Calculated properties

HSE03 gives the (10-10) surface of Ca2PdAl3 [P63/mmc] (9.7 Å film) (remark: doubtful: it includes the strain energy of another functional's geometry) an E_surf of 0.85 J m⁻².
PBEsol gives NbW4 [C2/m] a V/N of 16.0 Å3/atom.
HSE06 predicts that a (10-10)-oriented surface of Ti5Si [R32] (4.3 Å thick layer) (remark: doubtful: it includes the strain energy of another functional's geometry) has an E_surf of 2.05 J m⁻².
SevenNet-0 (machine-learned potential) gives Br_C in 2H-silicon carbide (substituted fraction x = 1/36) a substitution energy E_sub of 2.42 eV.
PBEsol gives Ag substituting for Pd (site 4 of 4) in YPd9In2 [P4/mmm] (1 in 18) a substitution energy E_sub of 0.19 eV.
PBEsol gives a (11-20)-oriented surface of HgInPSe [R3m] (6.3 Å thick layer) an electron affinity of 4.33 eV.
PET-MAD-S 1.6 (machine-learned potential) predicts that CsK2Cl3 [Immm] has a bulk elastic modulus of 16 GPa.
r2SCAN gives Cd substituting for In in TlSe-type KInS2 [I4/mcm] (1 in 8) a calculated widest band gap in the vicinity of the Fermi level of 2.683 eV and a calculated occupied-unoccupied gap of 0.000 eV.
PBEsol predicts that Ru3PtPd2Si3 [Pm] has a DOS within ~0.4 eV of EF of 0.703 states/eV per atom.
optB86b-vdW predicts that a (1 1 0)-oriented surface of NiAl4 [I4/mmm] (5.9 Å thick layer) has a calculated E_gap of 0.00 eV.
r2SCAN predicts that neutral H_i in Sr2TlSbO6 [R-3] (30-atom supercell, referenced to the pure elements) has a formation energy of 0.18 eV.
HISS predicts that a (11-20)-oriented surface of BiSF [P6_3mc] (4.0 Å thick layer) (remark: doubtful: it includes the strain energy of another functional's geometry) has an E_surf of 0.26 J m⁻².
PBEsol gives Mg2SSe [Pmmn] a V/N of 18.8 Å3/atom.
HSE06 gives a (1 0 0)-oriented surface of Ag2ZnSiO4 [I-4] (4.9 Å thick layer) a calculated E_gap of 3.12 eV.
r2SCAN gives a (1 0 0)-oriented surface of IrZn8 [I4/mmm] (8.1 Å thick layer) a DOS within ~0.2 eV of EF of 0.302 states/eV per atom.
HSE06 predicts that a (1 0 0)-oriented surface of ordered Mg0.5Cd0.5S [Pna2_1] (7.1 Å thick layer) has an ionisation energy of 6.91 eV.
r2SCAN gives YRuO4 [P2_1/c] a DOS within ~0.4 eV of EF of 0.552 states/eV per atom.
HSE06 gives Ni10HgAu [C2/m] (remark: doubtful: the cell isn't fully relaxed) a V/N of 12.6 Å3/atom.
MACE-MPA-0 (machine-learned potential) gives RbK2ReO4 [I-4] a V/N of 20.3 Å3/atom.
PBEsol predicts that a (1 0 0)-oriented surface of HfTi2Al2 [P4/mbm] (7.4 Å thick layer) has an E_surf of 2.14 J m⁻².
AM05 predicts that a (10-10)-oriented surface of Ti3Pd3Ge2Si [P-62m] (22.6 Å thick layer) has a DOS within ~0.2 eV of EF of 0.681 states/eV per atom.
HSE06 gives barium sulfide (BaS) [P6_3/mmc] a cell length a of 4.394 Å, a c-axis lattice parameter of 7.730 Å, a calculated density of 4.352 g/cm3, a mean nearest-neighbour (NN) spacing of 3.189 Å and an average distance between Ba and its 6 nearest neighbours of 3.189 Å. Experimentally, BaS (Fm-3m) has a density of 4.25 g/cm³.
r²SCAN+rVV10 gives a (1 0 0)-oriented surface of Zr2Co2Al [P4/mbm] (13.7 Å thick layer) an E_surf of 2.39 J m⁻².
r2SCAN predicts that CsKRb2Ca4As4 [I4mm] has an onset of the high-absorption region (α ≥ 10/μm) of 2.568 eV, a reflectivity at 589 nm of 24.21 %, a n(589 nm) of 2.937, an extinction coefficient κ (λ = 589 nm) of 0.039, a n(193 nm) of 0.952 and an extinction coefficient κ (λ = 193 nm) of 1.078.